We ran r2SCAN+D3(BJ) on BaZrTe3 [No. 65] and found that its formation energy from the elements is -1.34 eV/atom.
When MgYCuGa [F-43m] is calculated with WC, the electronic DOS in a window of about ±0.2 eV centered on the Fermi energy is 0.349 states/eV per atom and the Fermi-surface average of vF is 7.346 10⁵ m/s.
We ran HSE06 on Cd3HgSTe3 [P3m1] and found that its calculated minimum vertical band gap is 0.645 eV.
We ran r²SCAN on Ru3Rh2Al5 [No. 10] (with the lattice vectors of Ru3Ni2Al5) and found that its λe-ph is 0.233 and its conduction-electron mean free path at 300 K is 15.42 nm.